According to r2SCAN, Cs$_{2}$NiCl$_{5}$ (cesium nickel chloride) (P4/mmm, #123) has a crystal density of 3.20 g/cm^3, an energy above the convex hull of competing phases of 13 meV per atom and a cohesive energy per atom of 3.15 eV/atom.
At the r2SCAN level, Sc$_{3}$ZrN$_{4}$ (scandium zirconium nitride) (Pm$\bar{3}$m, #221) shows a crystal density of 5.09 g/cm^3, an energy above the convex hull of competing phases of -5 meV per atom, a cohesive energy per atom of 6.78 eV/atom and a DOS at E$_{F}$ of 0.13 per eV per atom.
According to r2SCAN, Ta2V2CN (Cm) has a crystal density of 11.12 g/cm^3, an energy above the convex hull of competing phases of 116 meV per atom and a DOS at E$_{F}$ of 0.53 per eV per atom.
At the r2SCAN level, the V-Ni compound VNi (P4/mmm, #123) shows a crystal density of 7.87 g/cm^3, an energy above the convex hull of competing phases of 20 meV per atom, a cohesive energy per atom of 4.82 eV/atom and a DOS at E$_{F}$ of 0.86 per eV per atom.
At the r2SCAN level, the La-Ni-Al compound La$_{5}$Ni$_{2}$Al$_{3}$ (Cmcm, #63) shows a crystal density of 5.80 g/cm^3, an energy above the convex hull of competing phases of 3 meV per atom, a cohesive energy per atom of 4.39 eV/atom and a DOS at E$_{F}$ of 0.84 per eV per atom.
According to r2SCAN, the Mn-Fe-Ga compound Mn$_{4}$FeGa (Amm2, #38) has a crystal density of 7.12 g/cm^3, an energy above the convex hull of competing phases of 55 meV per atom, a cohesive energy per atom of 3.46 eV/atom and a DOS at E$_{F}$ of 0.55 per eV per atom.
At the optB86b-vdW level, Pt$_{2}$Se$_{3}$ (platinum selenide) (R$\bar{3}$m, #166) shows a crystal density of 10.31 g/cm^3, an energy above the convex hull of competing phases of 7 meV per atom and a DOS at E$_{F}$ of 0.29 per eV per atom.
At the r2SCAN level, Hf$_{3}$ZrO$_{8}$ (hafnium zirconium oxide) (P2, #3) shows a crystal density of 8.48 g/cm^3, an energy above the convex hull of competing phases of 31 meV per atom and a cohesive energy per atom of 7.71 eV/atom.
According to r2SCAN, the Ba-Ca-Sn compound BaCaSn (Pnma, #62) has a crystal density of 4.30 g/cm^3, an energy above the convex hull of competing phases of -58 meV per atom and a cohesive energy per atom of 3.29 eV/atom.
At the r2SCAN+rVV10 level, K$_{2}$Pb$_{2}$Ge$_{2}$O$_{7}$ (P$\bar{3}$, #147) shows a crystal density of 5.56 g/cm^3, an energy above the convex hull of competing phases of -33 meV per atom and a cohesive energy per atom of 4.58 eV/atom.
According to r2SCAN, CaAl$_{2}$P$_{2}$ (calcium aluminum phosphide) (P6$_{3}$/mmc, #194) has a crystal density of 2.43 g/cm^3, an energy above the convex hull of competing phases of 25 meV per atom and a cohesive energy per atom of 4.10 eV/atom.
According to r2SCAN, Hf$_{2}$NS (P6$_{3}$/mmc, #194) has a crystal density of 11.67 g/cm^3, an energy above the convex hull of competing phases of 153 meV per atom, a cohesive energy per atom of 6.82 eV/atom and a DOS at E$_{F}$ of 0.39 per eV per atom.
According to r2SCAN+rVV10, RuMo$_{2}$Se$_{4}$ (ruthenium molybdenum selenide) (P$\bar{1}$, #2) has a crystal density of 6.81 g/cm^3, an energy above the convex hull of competing phases of -14 meV per atom and a cohesive energy per atom of 4.87 eV/atom.
According to r2SCAN+rVV10, Dy$_{2}$ZnS$_{4}$ (dysprosium zinc sulfide) (Pnma, #62) has a crystal density of 5.21 g/cm^3 and an energy above the convex hull of competing phases of 38 meV per atom.
At the r2SCAN level, the Ni-Ir compound Ni$_{2}$Ir (Immm, #71) shows a crystal density of 14.29 g/cm^3, an energy above the convex hull of competing phases of 32 meV per atom, a cohesive energy per atom of 5.43 eV/atom and a DOS at E$_{F}$ of 0.82 per eV per atom.
According to r2SCAN+U, SrFeSbO5 (Pbam) has a crystal density of 5.42 g/cm^3 and an energy above the convex hull of competing phases of 68 meV per atom.
Experimentally, ScTe (P63/mmc) has a density of 5.65 g/cm³ (hexagonal, 298 K). At the PBEsol level, NiAs-type ScTe (P6$_{3}$/mmc, #194) shows a crystal density of 5.84 g/cm^3, an energy above the convex hull of competing phases of -22 meV per atom and a DOS at E$_{F}$ of 0.79 per eV per atom.
At the r2SCAN level, the Mn-Ni-Zn compound MnNi$_{15}$Zn$_{4}$ (P4/mmm, #123) shows a crystal density of 9.01 g/cm^3, an energy above the convex hull of competing phases of 19 meV per atom, a cohesive energy per atom of 4.07 eV/atom and a DOS at E$_{F}$ of 0.65 per eV per atom.
According to r2SCAN+rVV10, AlI$_{3}$Cl$_{4}$ (Pmn2$_{1}$, #31) has a crystal density of 3.26 g/cm^3, an energy above the convex hull of competing phases of 59 meV per atom and a cohesive energy per atom of 2.61 eV/atom.
At the r2SCAN level, the Sr-Pt-Sn compound Sr$_{3}$Pt$_{2}$Sn$_{2}$ (Pbcm, #57) shows a crystal density of 7.66 g/cm^3, an energy above the convex hull of competing phases of -15 meV per atom, a cohesive energy per atom of 4.23 eV/atom and a DOS at E$_{F}$ of 0.36 per eV per atom.
Experiment gives Cr (Pm-3n) a density of 7.152 g/cm³ (Cr3Si type). Experiment gives Cr (Im-3m) a cohesive energy of 4.1 eV per atom (sublimation energy). According to r2SCAN, A15 Cr has a crystal density of 7.54 g/cm^3, an energy above the convex hull of competing phases of 355 meV per atom, a cohesive energy per atom of 3.13 eV/atom and a DOS at E$_{F}$ of 0.46 per eV per atom.
According to r2SCAN, Rh$_{3}$HgPbS$_{2}$ (rhodium mercury lead sulfide) (R$\bar{3}$m, #166) has a crystal density of 9.90 g/cm^3, an energy above the convex hull of competing phases of 29 meV per atom, a cohesive energy per atom of 4.03 eV/atom and a DOS at E$_{F}$ of 0.53 per eV per atom.
According to r2SCAN+D4, Sb$_{4}$TeS$_{2}$ (R$\bar{3}$m, #166) has a crystal density of 5.70 g/cm^3, an energy above the convex hull of competing phases of 87 meV per atom and a DOS at E$_{F}$ of 0.06 per eV per atom.
At the r2SCAN level, orthorhombic MnCoSi (Pnma, #62) shows a crystal density of 6.54 g/cm^3, an energy above the convex hull of competing phases of -12 meV per atom, a cohesive energy per atom of 4.66 eV/atom and a DOS at E$_{F}$ of 0.20 per eV per atom.
According to r2SCAN+D4, La$_{4}$Rh$_{2}$Br$_{3}$ (lanthanum rhodium bromide) (P$\bar{3}$m1, #164) has a crystal density of 6.07 g/cm^3, an energy above the convex hull of competing phases of 36 meV per atom and a DOS at E$_{F}$ of 0.56 per eV per atom.
According to r2SCAN, Fe$_{6}$CoSi (iron cobalt silicide) (R$\bar{3}$m, #166) has a crystal density of 7.66 g/cm^3, an energy above the convex hull of competing phases of 15 meV per atom, a cohesive energy per atom of 4.84 eV/atom and a DOS at E$_{F}$ of 0.57 per eV per atom.
At the r2SCAN level, In$_{2}$SbTe (P4/mmm, #123) shows a crystal density of 6.85 g/cm^3, an energy above the convex hull of competing phases of 113 meV per atom, a cohesive energy per atom of 2.65 eV/atom and a DOS at E$_{F}$ of 0.32 per eV per atom.
According to r2SCAN+rVV10, Y2Ni2Sn (Immm) has a crystal density of 7.01 g/cm^3, an energy above the convex hull of competing phases of 21 meV per atom, a cohesive energy per atom of 4.99 eV/atom and a DOS at E$_{F}$ of 0.67 per eV per atom.
At the r2SCAN+rVV10 level, Bi4As2S3 (P-3m1) shows a crystal density of 7.37 g/cm^3, an energy above the convex hull of competing phases of 39 meV per atom, a cohesive energy per atom of 3.07 eV/atom and a DOS at E$_{F}$ of 0.07 per eV per atom.
According to r2SCAN, CuAu-ordered GaAlAs2 (P-4m2) has a crystal density of 4.48 g/cm^3, an energy above the convex hull of competing phases of 4 meV per atom and a cohesive energy per atom of 3.58 eV/atom.
At the r2SCAN level, Y3Rh (Pnma) (no spin) shows a crystal density of 5.63 g/cm^3, a cohesive energy per atom of 4.96 eV/atom and a DOS at E$_{F}$ of 1.233 per eV per atom.
When RhBe (Pm-3m) is measured, the density is 9.036 g/cm³ (X-ray density). According to r2SCAN, CsCl-type RhBe has a crystal density of 8.79 g/cm^3, an energy above the convex hull of competing phases of -59 meV per atom, a cohesive energy per atom of 5.24 eV/atom and a DOS at E$_{F}$ of 0.62 per eV per atom.